DFT results

| Formula | Space group | Case | Method | Remark | Result |
|---|---|---|---|---|---|
| HfZrO4 | Pc | interstitial N, polar orthorhombic phase, Hf and Zr in alternate (001) planes, charge +2, spin 1/2, about C1 symmetry, nucleus: Zr with 6 O at 2.06 to 2.25 Å and 1 N at 2.16 Å, 2.16 Å from the atom with the most spin | r²SCAN on HSE06 geometries | - | quadrupole coupling eQVzz/h of ⁹¹Zr -39.4 MHz; net spin on the atom (in its Voronoi cell) -0.004 electrons |
| monoclinic zirconium dioxide | - | zirconium–oxygen divacancy (VZr–VO), charge -1, spin 1/2, on the O site with 3 Zr at a mean 2.09 Å, about C1 symmetry, nucleus: Zr with 7 O at 2.06 to 2.26 Å, 2.22 Å from the atom with the most spin | DD-PBE0 on HSE06 geometries | this charge is never the stable one | quadrupole coupling eQVzz/h of ⁹¹Zr -27.0 MHz; net spin on the atom (in its Voronoi cell) -0.013 electrons |
| zirconium silicate (ZrSiO4) | No. 141 | Si vacancy (VSi), charge -3, spin 1/2, about Cs symmetry, nucleus: Zr with 8 O at 2.06 to 2.27 Å, 2.06 Å from the atom with the most spin | PBEsol on HSE06 geometries | this charge is never the stable one; the sign means little, as η is near 1 | quadrupole coupling eQVzz/h of ⁹¹Zr 30.3 MHz |
| β-silicon nitride | - | Zr incorporated on the Si sublattice (ZrSi), charge -1, spin 1/2, about Cs symmetry, nucleus: Zr with 5 N at 2.02 to 2.70 Å, part of the defect and with the most spin | DD-PBE0 on HSE06 geometries | not checked against measurements | quadrupole coupling eQVzz/h of ⁹¹Zr -42.3 MHz |